DFT results

Ga2SiSe [I-42d, tetragonal], (110)-oriented surface; r2SCAN+rVV10; surface formation energy: 0.8 J m-2
Pb2HgO2F2 [C2/m, monoclinic], (001)-oriented surface; r2SCAN+rVV10; E_vac − E_CBM (semilocal DFT): 2.80 eV; semilocal ionization energy: 5.72 eV
Pt5Ge2 [C2/c, monoclinic], (100)-oriented surface; the study of adsorption in BEEF-vdW (on RPBE's structures); BEEF-vdW ensemble standard deviation of the CO adsorption energy: 0.15 eV
SrCu2GeS4 [P3_221, trigonal]; RPBE (remark: −0.84 eV and +0.06 eV on other faces); hydrogen adsorption energy calculated with the RPBE functional: -0.65 eV
Lu3NiRh2 [P4/mmm]; r2SCAN; formation energy per atom: -0.8 eV atom⁻¹
ScSbSe3 [P21/m]; r2SCAN+D4; average volume per atom: 26 Å³/atom
ZnMnGe2O6 [R3, rhombohedral]; HSE06; formation energy per atom: -1.7 eV atom⁻¹
SrAl4 [I4/mmm]; r2SCAN+rVV10; net magnetic moment μ: 0.0 μ_B/atom
Sc3BO6 [Cmc2_1, orthorhombic]; HSE06+D3; formation energy per atom: -3.5 eV atom⁻¹
CaCd2As2 [P-3m1, trigonal], neutral cadmium vacancy, cadmium chemical potential at its upper limit; r2SCAN; energy of formation: 1.5 eV
WRu4Ga3 [R-3m, rhombohedral]; r2SCAN; bulk modulus: 252 GPa
Zn7Be8IrS16 [P1]; r2SCAN (remark: the magnetic order is undecided); largest atom-resolved magnetic moment: 1.31 μ_B; J_s: 0.06 T; energy advantage of parallel spin alignment over the best alternative arrangement: -4 meV per magnetic atom
FeZn [P4/mmm], (101) surface; BEEF-vdW, on RPBE's structures; COOH adsorption energy (BEEF-vdW): -0.85 eV; COOH adsorption energy minus HCOO adsorption energy using the BEEF-vdW functional: 0.82 eV; HCOO adsorption energy (BEEF-vdW): -1.67 eV
ethenetetracarbonitrile (C6N4) [P2_1/c, monoclinic], (10-2)-oriented surface; r2SCAN+rVV10; ionization energy: 8.3 eV
Ru2VIn [P4/mmm, tetragonal], (103)-oriented surface; r2SCAN; work function Φ: 4.4 eV
CuAlP2S6 [P2_1/c, monoclinic]; r2SCAN+rVV10; hole self-trapping energy: 0.54 eV; self-trapped hole level depth: 1.07 eV